Formula, Symmetry, Case, Method, Result
Cu16Si7As2Se23, P1, (1-11) slab, r²SCAN, surface energy 0.37 J/m^2
Ta4BC3, Pm-3m, -, r²SCAN, D_calc 14.14 g cm⁻³; ΔE vs. competing phases 29 meV atom⁻¹; cohesive energy 8.32 eV atom⁻¹; N(E_F) 0.28 per eV per atom